| Crystal | Space group | System | Theory | Result |
|---|---|---|---|---|
| tetragonal Pt8Sn (110) | I4/mmm | 11.8 Å thin film | r²SCAN | γ_surf 2.02 J/m² |
| tetragonal LaPdSb2 | P4/nmm | - | GGA-PBEsol | mean atomic volume 24.8 A^3/atom |